Calculated properties

crystal	space group	theory	result
monoclinic Ba3Pd2Sb4	C2/m	r2SCAN+rVV10	mean Bader atomic volume of barium 28.3 Å^3; mean Bader atomic volume of palladium 27.2 Å^3; mean Bader atomic volume of antimony 35.4 Å^3
GeOSe	Cc	r2SCAN	mean Bader atomic volume of germanium 12.1 Å^3; mean Bader atomic volume of oxygen 18.5 Å^3; mean Bader atomic volume of selenium 35.3 Å^3
α-Li5GaO4	-	r2SCAN	mean Bader atomic volume of lithium 3.0 Å^3; mean Bader atomic volume of gallium 9.2 Å^3; mean Bader atomic volume of oxygen 17.5 Å^3
Cu3WO6	Pa-3	r2SCAN+U	mean Bader atomic volume of copper 10.6 Å^3; mean Bader atomic volume of tungsten 8.8 Å^3; mean Bader atomic volume of oxygen 12.4 Å^3